DFT results

tetragonal La5Pt2Sn (space group I4/mcm)
functional: r2SCAN meta-GGA
mean Bader basin volume (La): 26.2 Å³
mean Bader basin volume (Pt): 32.5 Å³
mean Bader basin volume (Sn): 43.9 Å³

Co2PtSe6 (space group C2/m)
functional: HSE06 hybrid DFT
calculated band gap: 0.0 eV

tetragonal Ca2Ni3PtSi4 (space group P-4m2)
functional: r2SCAN meta-GGA
width of hyperbolic range: 0.00 eV
mean interband ε2 from 800 to 2500 nm: 41

monoclinic TbHoO2(OH)2 (space group Pm)
functional: r2SCAN meta-GGA
mean electron effective mass: 0.47 electron masses